formula & space group & theory & result \\
\hline
NaLi5F6 & C2/m & r2SCAN & m_e* at 15° from a 0.80 m_e; effective mass of electrons in the plane perpendicular to that direction 0.81 m_e \\
Na2PuBr6 & Pnnm & r2SCAN+rVV10 & m_e* along b 9.6 m_e \\
Zn2InCr3S8 & R-3m & r2SCAN & in-plane electron effective mass m*_ab 0.75 m_e; electron effective mass along c 1.8 m_e \\
La2MgSnO6 & R-3 & r2SCAN & in-plane electron effective mass m*_ab 1.9 m_e; electron effective mass along c 1.6 m_e \\
Ba2ZnF6 & Cmce & r2SCAN & m_e* along b 0.57 m_e; electron effective mass along c 0.57 m_e; electron effective mass along a 0.77 m_e \\
NaHgAsO4 & Cmcm & r2SCAN & electron effective mass along c 0.19 m_e; m_e* along b 0.49 m_e; electron effective mass along a 0.67 m_e \\
Y2BiGaS6 & P2_1/m & r2SCAN+rVV10 & m_e* along b 0.28 m_e; electron mass 9° off the c-axis 2.1 m_e; electron eff. mass (9° off the (100) normal) 8.5 m_e \\
Fr4TlBr5 & I4 & r2SCAN+rVV10 & in-plane electron effective mass m*_ab 18 m_e; electron effective mass along c 0.28 m_e \\
BaSrMnTe3 & Pnma & r2SCAN+rVV10 & m_e* along b 0.40 m_e; electron effective mass along a 0.96 m_e; electron effective mass along c 1.0 m_e \\
Ba2Sn3O8 & C2/m & r2SCAN & m_e* along b 0.32 m_e; electron mass 5° off the c-axis 0.39 m_e; electron eff. mass (5° off the (100) normal) 0.49 m_e \\
TlTbMgBr6 & P-31c & r2SCAN+rVV10 & in-plane electron effective mass m*_ab 0.87 m_e; electron effective mass along c 1.9 m_e \\
RaPb5S6 & C2/m & r2SCAN+rVV10 & electron mass 15° off the c-axis 0.20 m_e; m_e* along b 0.28 m_e; electron eff. mass (15° off the (100) normal) 0.35 m_e \\
Rb2Co2O3 & Pnma & r2SCAN+U & m_e* along b 0.77 m_e; electron effective mass along a 0.80 m_e; electron effective mass along c 0.90 m_e \\
KTlNbCl6 & P-31c & r2SCAN+rVV10 & in-plane electron effective mass m*_ab 5.7 m_e; electron effective mass along c 8.2 m_e \\
blossite (Cu2V2O7) & - & r2SCAN & electron effective mass along c 13 m_e; electron effective mass along a 16 m_e; m_e* along b 18 m_e \\
Li8CuN3 & C2/m & r2SCAN & m_e* along b 0.28 m_e; effective mass of electrons in the [101] direction 0.29 m_e; electron effective mass at 17° from [10−1] 0.43 m_e \\
Cu3Ga3Te4Se2 & C2 & r2SCAN+rVV10 & electron effective mass at 28° from [10−1] 0.086 m_e; electron effective mass at 37° from c* 0.095 m_e; m_e* along b 0.097 m_e \\
La2GeS5 & P2_1/c & r2SCAN+rVV10 & m_e* along b 0.88 m_e; electron mass 4° off the c-axis 2.1 m_e; electron eff. mass (4° off the (100) normal) 14 m_e \\
C17H18O3 & P-1 & r2SCAN+rVV10 & electron effective mass along a 3.2 m_e \\
K3Sm2TbSe6 & C2/m & r2SCAN+rVV10 & m_e* along b 0.46 m_e; electron effective mass along a 0.46 m_e; effective electron mass along c* 0.72 m_e \\
Tl3YU2Se6 & C2/m & r2SCAN+rVV10 & m_e* along b 0.63 m_e; m_e* at 2° from a 0.74 m_e; electron effective mass at 2° from c* 4.1 m_e \\
Ag2MgSnTe4 & I-42m & r2SCAN+rVV10 & in-plane electron effective mass m*_ab 0.11 m_e; electron effective mass along c 0.13 m_e \\
C14H13O5P & P-1 & r2SCAN+rVV10 & m_e* at 2° from a 1.3 m_e \\
Ca2SCl2 & R-3m & r2SCAN+rVV10 & in-plane electron effective mass m*_ab 0.60 m_e; electron effective mass along c 4.9 m_e \\